Computed values

Within harmonic transition-state theory on r2SCAN+rVV10//rev-vdW-DF2, the surface reaction AlH(CH₃)₂Br* → Al(CH₃)₂Br* + H* on the Al-terminated γ-TiAl(110) surface (remark: the same calculation in rev-vdW-DF2 missed its lab check on barriers; the saddle has no imaginary mode on a rigid slab; the slab's lower magnetic state isn't used) is found to have a log10 of the site-normalized backward rate constant in s⁻¹ at unit coverages, 300 °C of 7.7.

Within harmonic transition-state theory on rev-vdW-DF2, the conversion of cyclo[C(CH₃)(SiCl₂)CHCHCHCH]* to cyclo[C(CH₃)(SiCl)CHCHCHCH]* + Cl* over PtSi(011) (Si-terminated, axes chosen so that b < a < c) (remark: this method missed its lab check on barriers; the surface itself rearranges) is found to have a log10 of the site-normalized backward rate constant in s⁻¹ at unit coverages, 300 °C of 7.7.

COH* → OH* + C* on Si-terminated tetragonal MoSi₂(112) was studied in harmonic transition-state theory on r2SCAN+rVV10//rev-vdW-DF2 (remark: the same calculation in rev-vdW-DF2 missed its lab check on barriers; the surface itself rearranges), where its log10 of the site-normalized backward rate constant in s⁻¹ at unit coverages, 300 °C equals -7.1.

Within harmonic transition-state theory on RPBE//rev-vdW-DF2, *CO₂ → *CO + *O over Ru(0001) is found to have a log10 of the site-normalized backward rate constant in s⁻¹ at unit coverages, 300 °C of -1.8 and a log10 of the reactive uptake coefficient per gas-surface collision at T = 300 °C of -7.4.

the reaction SiH2OC(CH3)(CHC(CH3)(O))* → SiHOC(CH3)(CHC(CH3)(O))* + H* on Rh(211) was studied in harmonic transition-state theory on RPBE//rev-vdW-DF2 (remark: a bond is so stretched that an adsorbate may be little more than its pieces), where its log10 of the site-normalized backward rate constant in s⁻¹ at unit coverages, 300 °C equals 8.0.

the reaction W((CH3)3CN)2* → W(CH3C(CH2)(CH3)N)((CH3)3CN)* + H* on W(110) was studied in harmonic transition-state theory on rev-vdW-DF2 (remark: this method missed its lab check on barriers; a ligand is bound by another atom than usual), where its log10 of the site-normalized backward rate constant in s⁻¹ at unit coverages, 300 °C equals 0.7.

Within harmonic transition-state theory on RPBE//rev-vdW-DF2, the elementary step HCOOH* → HCOO* + H* on O-covered Mo(110) with 6.2 preadsorbed O atoms per nm² (slab cell with a surface area of 1.12 nm²) (remark: the barrier may be too high, as the path starts above the reactants' lowest state) is found to have a log10 of the site-normalized backward rate constant in s⁻¹ at unit coverages, 300 °C of 1.7.

hydrogen loss from adsorbed CH₃CH₂CH₃ (CH₃CH₂CH₃* → CH₃CH₂CH₂* + H*) on the Ni/Si-terminated NiSi(010) slab with bulk axes b < a < c was studied in harmonic transition-state theory on RPBE//rev-vdW-DF2, where its log10 of the site-normalized backward rate constant in s⁻¹ at unit coverages, 300 °C equals -1.4 and its log10 of the reactive uptake coefficient per gas-surface collision at T = 300 °C equals -17.5.

Within harmonic transition-state theory on optB88-vdW//rev-vdW-DF2, the reaction SiC* → C* + Si* on Si-terminated MnP-type RhSi(011) (axes b < a < c) (remark: the same calculation in rev-vdW-DF2 missed its lab check on barriers) is found to have a log10 of the site-normalized backward rate constant in s⁻¹ at unit coverages, 300 °C of 9.6.

Within harmonic transition-state theory on rev-vdW-DF2, the reaction WOF4* + Si* → WOF3* + SiF* on Si-terminated tetragonal WSi2(112) (remark: this method missed its lab check on barriers; the surface itself rearranges) is found to have a log10 of the site-normalized backward rate constant in s⁻¹ at unit coverages, 300 °C of -4.9.

the reaction Zn(Me-amd)(C2H5)* → Zn(C2H5)* + Me-amd* on Cu(111) (Me-amd: N,N'-dimethylacetamidinate) was studied in harmonic transition-state theory on RPBE//rev-vdW-DF2 (remark: no saddle, as the path falls straight to the products; a reactant or product has no intact minimum), where its log10 of the site-normalized backward rate constant in s⁻¹ at unit coverages, 300 °C equals 8.7.

Ta(NH)I₃_ad + H_ad → Ta(NH)I₂_ad + HI_ad on TaN(10-11) (ε phase, N-terminated) was studied in harmonic transition-state theory on rev-vdW-DF2 (remark: this method missed its lab check on barriers; probably too high; only an estimate, as no saddle converged; a reactant or product has no intact minimum), where its log10 of the site-normalized backward rate constant in s⁻¹ at unit coverages, 300 °C equals -4.2.

Within harmonic transition-state theory on RPBE//rev-vdW-DF2, the reaction HCl* → Cl* + H* on Ru/Si-terminated CsCl-type RuSi(110) is found to have a log10 of the site-normalized backward rate constant in s⁻¹ at unit coverages, 300 °C of 6.8 and a log10 of the reactive uptake coefficient per gas-surface collision at T = 300 °C of -4.5.

SiHI₂(a) → SiI₂(a) + H(a) on CoSi₂(110)-Co/Si was studied in harmonic transition-state theory on optB88-vdW//rev-vdW-DF2 (remark: the same calculation in rev-vdW-DF2 missed its lab check on barriers; an adsorbate has partly split), where its log10 of the site-normalized backward rate constant in s⁻¹ at unit coverages, 300 °C equals 10.9.

the reaction TiCpCl3* + H* → TiCpCl2* + HCl* on Si-terminated C49-TiSi2(021) (axes a < c < b) was studied in harmonic transition-state theory on r2SCAN+rVV10//rev-vdW-DF2 (remark: the same calculation in rev-vdW-DF2 missed its lab check on barriers; the surface itself rearranges; only an estimate, as no saddle converged), where its log10 of the site-normalized backward rate constant in s⁻¹ at unit coverages, 300 °C equals 2.5.

the decomposition of adsorbed Al(N(CH₃)₂)2I to adsorbed Al(N(CH₃)₂)2 and adsorbed I on Al₃Sc(111) terminated by both Al and Sc was studied in harmonic transition-state theory on rev-vdW-DF2 (remark: this method missed its lab check on barriers; no saddle, as the path falls straight to the products), where its log10 of the site-normalized backward rate constant in s⁻¹ at unit coverages, 300 °C equals 9.4 and its log10 of the reactive uptake coefficient per gas-surface collision at T = 300 °C equals 0.0.

Within harmonic transition-state theory on optB88-vdW//rev-vdW-DF2, the Ta(CO)* → Ta* + CO* step on silicon-terminated TaSi₂(10-12) (remark: the same calculation in rev-vdW-DF2 missed its lab check on barriers) is found to have a log10 of the site-normalized backward rate constant in s⁻¹ at unit coverages, 300 °C of 9.8.

Within harmonic transition-state theory on rev-vdW-DF2, the reaction NiCp(NO)* → Ni(Cp)* + NO* on Si-terminated NiSi2(111) (remark: this method missed its lab check on barriers; the surface itself rearranges) is found to have a log10 of the site-normalized backward rate constant in s⁻¹ at unit coverages, 300 °C of 6.3.

the reaction SiH2OC(CF3)(CHC(CF3)(O))* → hfac* + SiH2* on Ir(211) (hfac: hexafluoroacetylacetonate) was studied in harmonic transition-state theory on rev-vdW-DF2 (remark: this method missed its lab check on barriers), where its log10 of the site-normalized backward rate constant in s⁻¹ at unit coverages, 300 °C equals 2.1.

the formation of Mo(HBr)(NH)* from Mo(NH₂)Br* on the Mo/N-terminated (001) surface of β-Mo₂N was studied in harmonic transition-state theory on rev-vdW-DF2 (remark: this method missed its lab check on barriers; only an estimate, as no saddle converged), where its log10(k_rev/s⁻¹) at 300 °C equals 12.0.

Within harmonic transition-state theory on r2SCAN+rVV10//rev-vdW-DF2, SiHI(a) → SiI(a) + H(a) on CoSi(100)-Co/Si (remark: the same calculation in rev-vdW-DF2 missed its lab check on barriers; the slab's lower magnetic state isn't used) is found to have a log10 of the site-normalized backward rate constant in s⁻¹ at unit coverages, 300 °C of 12.5.

Within harmonic transition-state theory on RPBE//rev-vdW-DF2, the reaction IrCl(CO)₃* + AlI₃* → Ir(CO)₃* + AlClI₃* on the Al/Ir-terminated IrAl(110) surface (remark: a bond is so stretched that an adsorbate may be little more than its pieces; the barrier may be far too high, as the path may not begin at the reactant's lowest pose; only an estimate, as no saddle converged) is found to have a log10 of the site-normalized backward rate constant in s⁻¹ at unit coverages, 300 °C of -2.9.

Within harmonic transition-state theory on RPBE//rev-vdW-DF2, the reaction Ta(C2H5)Cl4* + H* → TaCl4* + C2H6* on Al-terminated Al3Ta(110) (remark: the program warned about an electronic state) is found to have a log10 of the site-normalized backward rate constant in s⁻¹ at unit coverages, 300 °C of -6.7.

Within harmonic transition-state theory on RPBE//rev-vdW-DF2, Si₂H₆(ads) → SiH₃SiH₂(ads) + H(ads) on TiSi(210) (Si termination, b < c < a setting) (remark: the barrier may be far too high, as the path may not begin at the reactant's lowest pose) is found to have a log10 of the site-normalized backward rate constant in s⁻¹ at unit coverages, 300 °C of 8.1 and a log10 of the reactive uptake coefficient per gas-surface collision at T = 300 °C of -0.8.

cleavage of iodine from surface-bound SiIOCH₃, with SiOCH₃ and I both staying adsorbed, on NbSi₂(10-12) terminated by silicon was studied in harmonic transition-state theory on rev-vdW-DF2 (remark: this method missed its lab check on barriers), where its log10 of the site-normalized backward rate constant in s⁻¹ at unit coverages, 300 °C equals 4.2.

Within harmonic transition-state theory on RPBE//rev-vdW-DF2, the reaction Al(CH3CH(CH2)CH3)3* → Al(CH3CH(CH2)CH3)2* + CH3CH(CH2)CH3* on Al-terminated θ-CuAl2(001) (remark: no saddle, as the path falls straight to the products) is found to have a log10 of the site-normalized backward rate constant in s⁻¹ at unit coverages, 300 °C of 4.1 and a log10 of the reactive uptake coefficient per gas-surface collision at T = 300 °C of -12.1.

the dissociation of adsorbed Ti(CH₃)Br₃ into adsorbed TiBr₃ and CH₃ on the Al-terminated Al₃Ti(110) surface was studied in harmonic transition-state theory on rev-vdW-DF2 (remark: this method missed its lab check on barriers; the program warned about an electronic state; a stray imaginary mode, so a lower structure may lie near; no saddle was found on the path), where its log10 of the site-normalized backward rate constant in s⁻¹ at unit coverages, 300 °C equals 10.7.